Simulation summary

wurtzite gallium nitride, manganese–fluorine complex (Mn$_{Ga}$–F$_{i}$), charge +2, spin 1/2, about Cs symmetry, nucleus: Ga with 4 N at 1.93 to 1.99 Å, 3.19 Å from the atom with the most spin, mean of 2 alike; hybrid DFT (HSE06) (remark: may be spin-contaminated; the sign means little, as η is near 1); ⁶⁹Ga quadrupole coupling constant: 13.1 MHz; EFG asymmetry (V$_{xx}$ − V$_{yy}$)/V$_{zz}$: 0.95